Mo12CoIr3 (space group Fm-3) by DFT (PBEsol) => computed bandgap energy 0.00 eV
Sc2MnNiO6 (space group P21/c), (010) surface, 5.3 Å film by r2SCAN meta-GGA (remark: not the ground state) => computed bandgap energy 1.40 eV
orthorhombic TiV₃ (001) (space group #63), film thickness 10.5 Å by r2SCAN meta-GGA => computed bandgap energy 0.00 eV
ScIrAl₂, (001) thin film, ca. 14 Å thick, in the ordered crystal's own setting, outermost Al sites occupied by Tl by HSE06 hybrid DFT => computed bandgap energy 0.00 eV
Zr4NiGa (space group P4/mcc), (101) surface, 8.2 Å film by r2SCAN+rVV10 => computed bandgap energy 0.00 eV
Ga2AlP3 (space group C2), (100) surface, 11.6 Å film by DFT-LDA => computed bandgap energy 1.13 eV
CuBiO3 (space group Pnma), (100) surface, 9.9 Å film by DFT (PBEsol) => computed bandgap energy 0.00 eV
Hf₃Ru₂Pd, (101) thin film, t_film ≈ 12 Å, surface ∥ parent {310}_cubic by HSE06 hybrid DFT => computed bandgap energy 0.00 eV
monoclinic MnAsSe₄ (space group #12), two-dimensional crystal, 2-layer stack by rVV10 => computed bandgap energy 0.00 eV
triclinic AgCu₃In (001) (space group #2), film thickness 18.2 Å by r2SCAN meta-GGA => computed bandgap energy 0.00 eV
CaNbRh₂, (110) thin film, ca. 9 Å thick, in the ordered crystal's own setting, outermost Ca sites occupied by Sr by HISS => computed bandgap energy 0.00 eV
Zr7TaCo2Ni2 (space group Cmm2) by r2SCAN meta-GGA => computed bandgap energy 0.00 eV
rhombohedral CdAlAsSe (space group #160) by HSE06 hybrid DFT => computed bandgap energy 1.97 eV
Pb3Sn2Se2Te3 (space group R3m), (11-20) surface, 6.6 Å film by DFT (PBEsol) => computed bandgap energy 0.37 eV
Ca2AlGa7 (space group C222) by HISS => computed bandgap energy 0.00 eV
tetragonal Fe₃PtNi₃ (100) (space group #107), film thickness 6.4 Å by r2SCAN+rVV10 => computed bandgap energy 0.00 eV